Simulation summary

| Compound | Space group | System | Method | Remark | Result |
|---|---|---|---|---|---|
| ordered Hg0.2Zn0.8S0.2Te0.8 (11-20) surface | #160 | film thickness 4.3 Å | DFT-LDA | - | calculated lowest direct band-gap energy E_dir 2.433 eV |
| BiBO3 | P21/c | P substituting for O (site 1 of 3), 1 in 24 | GGA-PBEsol | - | substitution energy E_sub 5.87 eV |
| Al4RhRu3 | #123 | cadmium incorporated on the aluminum sublattice (Cd(Al)) (next to 4 Rh and 4 Ru), 1 in every 16 substituted | AM05 | doubtful: it includes the strain energy of another functional's geometry | substitution energy E_sub 2.69 eV |
| Ga2Al3N5 | I4/mmm | (110) surface, 8.2 Å film | HSE | - | CBM depth below vacuum 2.21 eV |
| FOPu (100) surface | #129 | film thickness 9.8 Å | r²SCAN | - | calculated energy band gap 0.23 eV |
| NaRbS (100) surface | #129 | film thickness 4.7 Å | PET-OMAD-S (machine-learned potential) | - | E_surf 0.28 J/m2 |
| Fe5Co4Ge | C2/m | (100) surface, 17.2 Å film | GGA-PBEsol | - | calculated energy band gap 0.00 eV |
| TaFeB | P-62m | (10-10) surface, 20.5 Å film | vdW-DF-cx | - | DOS within ~0.2 eV of EF 0.612 states/eV per atom |